Calculated properties

Calculations on the band of the antisymmetric deformation of SiH3 bonded to Ge (4 modes per cell) at the reacting site after the step Si2H6(g) → SiH3* + SiH3* (at the two atoms of one dimer (bare Ge and bare Ge)) on otherwise H-terminated Si(001)-2×1 (simulation cell of 2.4 nm²) with r2SCAN+rVV10 (remark: the product may have lower forms) yield a harmonic wavenumber of the band's lowest mode of 936 cm-1 and a harmonic wavenumber of the band's highest mode of 942 cm-1.

With r2SCAN+rVV10, we obtain for the band of the Ga-O stretch of OH bonded to Ga (mixed with the torsion of OH bonded to Ga; motion of the slab's own bonds; 10 modes per cell) on GaN(0001) with 0.75 ML OH and 0.25 ML H₂O on the top-layer Ga atoms (simulation cell of 1.0 nm²) (remark: the slab has an unscreened polarization field) a harmonic wavenumber of the band's lowest mode of 566 cm-1, a harmonic wavenumber of the band's highest mode of 633 cm-1, a harmonic wavenumber (as seen by a field normal to the surface) of 627 cm-1 and a harmonic wavenumber (as seen by a field parallel to the surface) of 592 cm-1.

Calculations on the band of the antisymmetric deformation of CH3 bonded to O (mixed with the antisymmetric deformation of CH3 bonded to C; 2 modes per cell) at the reacting site after the step O-H* + Hf(MeCp)2Me(OMe) → O-Hf(MeCp)2(OMe)* + CH4 on α-cristobalite SiO2(101) with 4.9 single silanols per nm² (1.6 nm² cell) with r2SCAN+rVV10 (remark: such values missed their lab check in r2SCAN+rVV10; the product may have lower forms) yield a harmonic wavenumber of the band's lowest mode of 1483 cm-1 and a harmonic wavenumber of the band's highest mode of 1492 cm-1.

With r2SCAN+rVV10, we obtain for the band of the Si-N stretch of NH2 bonded to Si (mixed with the motion of the slab's own bonds; 3 modes per cell) at the reacting site before the step N-H* + Hf(NMe2)4 → N-Hf(NMe2)3* + HNMe2 on β-phase Si₃N₄ (0001) surface with areal densities of 6.0 NH₂/nm² and 6.0 NH/nm² (simulation cell of 1.5 nm²) (remark: such values missed their lab check in r2SCAN+rVV10) a harmonic wavenumber of the band's lowest mode of 825 cm-1, a harmonic wavenumber of the band's highest mode of 845 cm-1, a harmonic wavenumber (as seen by a field normal to the surface) of 845 cm-1 and a harmonic wavenumber (as seen by a field parallel to the surface) of 830 cm-1.

Calculations on the band of the Zn-O stretch of OH bonded to Zn (mixed with the torsion of OH bonded to Zn; 4 modes per cell) on hydroxylated wz-ZnO(101̄0) (surface densities in nm⁻²: terminal OH 3.0, bridging OH 3.0, H₂O 3.0) (simulation cell of 1.3 nm²) with r2SCAN+rVV10 (remark: such values missed their lab check in r2SCAN+rVV10) yield a harmonic wavenumber of the band's lowest mode of 472 cm-1 and a harmonic wavenumber of the band's highest mode of 482 cm-1.

With r2SCAN+rVV10, we obtain for the band of the up-and-down vibration of H bonded to three Ru (16 modes per cell) on Ru(0001), with a full layer of H in fcc hollows (1.0 nm² cell) (remark: such values missed their lab check in r2SCAN+rVV10) a harmonic wavenumber of the band's lowest mode of 1169 cm-1 and a harmonic wavenumber of the band's highest mode of 1206 cm-1.

With r2SCAN+rVV10, we obtain for the band of the O-H stretch of weakly hydrogen-bonded OH bonded to Sn (6 modes per cell) on hydroxylated rutile SnO2(110), with 4.7 terminal OH and 4.7 bridging OH per nm² (1.3 nm² cell) (remark: such values missed their lab check in r2SCAN+rVV10) a harmonic wavenumber of the band's lowest mode of 3699 cm-1 and a harmonic wavenumber of the band's highest mode of 3708 cm-1.

Calculations on the band of the bend of OH bonded to two Al (mixed with the rock of CH3 bonded to Si; the 2nd highest in wavenumber of 3 such; 2 modes per cell) at the reacting site after the step O-H* + SiMe3Cl → O-SiMe3* + HCl on hydroxylated α-Al₂O₃(0001) (15.3 bridging OH/nm²) (simulation cell of 1.4 nm²) with r2SCAN+rVV10 (remark: such values missed their lab check in r2SCAN+rVV10; the product may have lower forms) yield a harmonic wavenumber of the band's lowest mode of 844 cm-1, a harmonic wavenumber of the band's highest mode of 868 cm-1, a harmonic wavenumber (as seen by a field normal to the surface) of 868 cm-1 and a harmonic wavenumber (as seen by a field parallel to the surface) of 853 cm-1.

With r2SCAN+rVV10, we obtain for the band of the umbrella of CH3 bonded to N (3 modes per cell) at the reacting site after the step Ge-H* + Hf(NEtMe)4 → Ge-Hf(NEtMe)3* + HNEtMe on H–Ge(100)(2×1) with one Ge–H bond per dimer atom (simulation cell of 1.3 nm²) (remark: the product may have lower forms) a harmonic wavenumber of the band's lowest mode of 1440 cm-1 and a harmonic wavenumber of the band's highest mode of 1448 cm-1.

Calculations on the band of the bend of OH bonded to Hf (3 modes per cell) on OH-covered monoclinic HfO₂(1̄11) (2.3 terminal OH nm⁻², 2.3 bridging OH nm⁻², 2.3 H₂O nm⁻²) (simulation cell of 1.3 nm²) with r2SCAN+rVV10 (remark: such values missed their lab check in r2SCAN+rVV10) yield a harmonic wavenumber of the band's lowest mode of 703 cm-1 and a harmonic wavenumber of the band's highest mode of 711 cm-1.

Calculations on the band of the up-and-down vibration of H bonded to three W (mixed with the in-plane vibration of H bonded to three W; 2 modes per cell) at the reacting site after the step H2 → H* + H* (H2 dissociates at a bond to H) on bare (110)-oriented W (simulation cell of 1.1 nm²) with r2SCAN+rVV10 (remark: such values missed their lab check in r2SCAN+rVV10; the product may have lower forms) yield a harmonic wavenumber of the band's lowest mode of 1253 cm-1 and a harmonic wavenumber of the band's highest mode of 1258 cm-1.

With r2SCAN+rVV10, we obtain for the band of the bend of OH bonded to three Mg (6 modes per cell) at the reacting site after the step O-H* + MoO2Cl2 → O-MoO2Cl* + HCl on hydroxylated MgO(111), with 13.1 bridging OH per nm² (simulation cell of 0.9 nm²) (remark: such values missed their lab check in r2SCAN+rVV10; the product may have lower forms; less sure, as it couples to atoms that were held) a harmonic wavenumber of the band's lowest mode of 681 cm-1 and a harmonic wavenumber of the band's highest mode of 727 cm-1.

Calculations on the band of the rock of CH3 bonded to N (mixed with the antisymmetric deformation of CH3 bonded to N; the highest in wavenumber of 3 such; 3 modes per cell) at the reacting site after the step Si-H* + Hf(NMe2)4 → Si-Hf(NMe2)3* + HNMe2 on H-passivated Si₀.₅Ge₀.₅(100)-2×1 surface with one H atom per dimer atom (simulation cell of 1.2 nm²) with r2SCAN+rVV10 (remark: one random arrangement of the alloy; the product may have lower forms) yield a harmonic wavenumber of the band's lowest mode of 1283 cm-1 and a harmonic wavenumber of the band's highest mode of 1287 cm-1.